According to HSE06, orthorhombic manganese indium zirconium fluoride (MnInZrF$_7$) [Cmcm] has an ε$_∞$ of 2.64, a refractive index of 1.62, a refractive index anisotropy (Δn) of 0.023, a R (below E$_g$) of 0.057 and an electronic part of the polarisability (α$_{el}$) of 12.8 Å³ per formula unit.

As measured, Ag2(NH3)4SO4 (P-421c) has a refractive index of 1.6104 (single crystal, in the basal plane, 293 K). At the r2SCAN and r2SCAN+rVV10 level, tetragonal Ag$_2$(NH$_3$)$_4$SO$_4$ [P-42$_1$c] shows an ε$_∞$ of 2.83, an ionic contribution to the dielectric constant of 2.56, a refractive index of 1.68, a refractive index anisotropy (Δn) of 0.126, a R (below E$_g$) of 0.065 and an electronic part of the polarisability (α$_{el}$) of 19.8 Å³ per formula unit.